crystal; symmetry; theory; result
ordered HgS0.25Te0.75; No. 12; GGA-PBEsol; near-Fermi-level density of states (DOS, window half-width ≈ 0.2 eV) 0.495 states/eV per atom
MgNbPt2; No. 123; r²SCAN; near-Fermi-level density of states (DOS, window half-width ≈ 0.2 eV) 0.359 states/eV per atom
V2MoRh; No. 225; GGA-PBEsol; "near-Fermi-level density of states (DOS, window half-width ≈ 0.2 eV) 1.275 states/eV per atom; Voigt–Reuss–Hill shear modulus 100.1 GPa; VRH Young's modulus 265.0 GPa; elastic tensor component C11 403.7 GPa; elastic tensor component C12 174.0 GPa; elastic tensor component C44 91.33 GPa"
Ti3MoGe2; P4/mmm; HISS; near-Fermi-level density of states (DOS, window half-width ≈ 0.2 eV) 0.409 states/eV per atom